bare (001) surface of the monoclinic polymorph of ZrO₂, ordered monolayer of the amine C6H7N (R-NH2 → RNH2*, R = phenyl), packing density 2.48 molecules/nm², 2 per supercell by optB88-vdW on rev-vdW-DF2 geometries (remark: not checked against measurements; the surface may rebuild to a lower form; includes a rearrangement of the surface) => SAM formation energy per molecule vs the unfunctionalized surface and gas-phase precursor (negative if exothermic) -1.79 eV
clean Rh(111), ordered monolayer of the carboxylic acid C11H5F17O2 (R-COOH → RCOO* + ½ H2, R = 1H,1H,2H,2H-perfluorodecyl), packing density 3.22 molecules/nm², 2 per supercell by rev-vdW-DF2 (remark: not checked against measurements) => SAM formation energy per molecule vs the unfunctionalized surface and gas-phase precursor (negative if exothermic) -1.46 eV, areal reaction energy ΔE/A (uncoated surface and gas as reference, ΔE < 0 favorable) -4.7 eV/nm², work function of the bare surface 5.45 eV